Computed values

Formula & Space group & Case & Theory & Remark & Surface formation energy [J/m^2] \\
\hline
TiNi$_{2}$Cu & #139 & (1 1 2) slab, no spin & r²SCAN & - & 2.2 \\
Nd$_{2}$GaAlO$_{6}$ & #14 & (1 1 2) slab & r²SCAN & - & 1.4 \\
C15 TaBe$_{2}$ & - & (3 1 1) slab & r²SCAN & - & 2.8 \\
LaAlI$_{6}$ & #2 & (0 1 $\bar{1}$) slab & r²SCAN & perhaps lowered by a distortion & 0.1 \\
PdXe35 & P-6m2 & (11-22) surface & r2SCAN+rVV10 & perhaps lowered by a distortion & 0.0 \\
tetragonal germanium arsenide & - & (3 0 1) slab & r²SCAN & - & 0.3 \\
La7Al8ThO24 & R32 & (12-32) surface & r²SCAN & - & 1.6 \\
CuCrO$_{4}$ (copper chromate) & #63 & (0 1 1) slab & r2SCAN+U+rVV10 & - & 0.7 \\
OsIn$_{2}$Ga & #136 & (1 1 1) slab & r2SCAN+rVV10 & - & 1.4 \\
Ba$_{2}$BiVO$_{6}$ & #36 & (1 3 0) slab & r²SCAN & - & 0.4 \\
MnNi$_{2}$Pt$_{3}$ & #65 & (0 1 0) slab & r²SCAN & - & 2.3 \\
Pd$_{7}$In & #225 & (1 0 0) slab & LDA & - & 2.0 \\
Cu2MgSiTe3S & Cm, monoclinic & (001) surface plane & r2SCAN+rVV10 & may be polar & 0.8 \\
Ca$_{7}$CdZn$_{16}$Sb$_{16}$ & #12 & (0 1 0) slab & r²SCAN & - & 0.5 \\
Pd3Cu2Au4Sn & R-3m & (10-10) surface & r2SCAN+rVV10 & - & 1.5 \\
Al2SiO5 & C2/c & (10-1) surface & r²SCAN & - & 1.6 \\
ScC & Pnma & (111) surface & r²SCAN & - & 1.8 \\
RuCuAl2 & P4/mmm & (102) surface & r²SCAN & - & 1.9 \\
Pd12Ag6Tl & R-3 & (01-12) surface & r²SCAN & - & 1.4 \\
ZnGa$_{2}$SiAs$_{4}$ & #121 & (1 1 0) slab & r²SCAN & - & 0.8 \\
In$_{3}$SbS$_{2}$ & #31 & (0 1 0) slab & r2SCAN+rVV10 & - & 0.4 \\
Mg5TeSe3S & R3m & (11-20) surface & r2SCAN+rVV10 & - & 0.7 \\
Ca3Sc8In3S16 & P63/mmc & (10-10) surface & r2SCAN+rVV10 & - & 0.8 \\
MoO$_{3}$ (molybdenum(VI) oxide) & #9 & (0 2 1) slab & r²SCAN & - & 0.4 \\
ScZr$_{5}$N$_{6}$ & #12 & (1 3 1) slab & r²SCAN & - & 1.6 \\
Tl$_{3}$Nd$_{3}$WO$_{12}$ & #146 & (0001) slab & r²SCAN & - & 0.6 \\
Ni$_{2}$AlSi & #123 & (1 1 0) slab, no spin & r²SCAN & - & 1.3 \\
TlAgMgCdSe$_{4}$ & #82 & (1 0 1) slab & r²SCAN & - & 0.4 \\
Mg$_{23}$SnN$_{16}$ & #1 & (1 0 0) slab & r²SCAN & - & 1.3 \\
CuBO$_{2}$ & #122 & (1 0 3) slab & r²SCAN & - & 0.5 \\
GaN & P6cc & (41-50) surface & r²SCAN & - & 1.1 \\
TaPt$_{7}$ & #187 & (0001) slab & r²SCAN & - & 1.6 \\